{"compound": "nitrided SiO2 on the (0001) and (000-1) faces of 4H-SiC", "system": "model's 3 C atoms bonded to three Si and one O in the 4H-SiC in a stack", "method": "PBEsol on HSE06 geometries", "remark": "atoms' shifts narrowly missed their lab check; one small model of the interface", "mean initial-state C 1s binding-energy shift (relative to the mean line inside the 4H-SiC) [eV]": 2.05, "lowest initial-state C 1s binding-energy shift (relative to the mean line inside the 4H-SiC) [eV]": 1.97, "highest initial-state C 1s binding-energy shift (relative to the mean line inside the 4H-SiC) [eV]": 2.18}
{"compound": "monoclinic HfO2(001) slab confined between the (001) faces of two TaC electrodes", "system": "model's 16 C atoms bonded to five Ta in the electrode in a stack", "method": "PBEsol on r2SCAN geometries", "remark": "atoms' shifts narrowly missed their lab check; one small model of the interface", "average C 1s core-level shift in the initial-state approximation, relative to the mean binding energy inside the electrode [eV]": -0.23, "lower end of the range of initial-state C 1s XPS shifts relative to the mean line within the electrode [eV]": -0.51, "C 1s ΔBE (initial state, max) vs. the electrode-interior average [eV]": 0.05}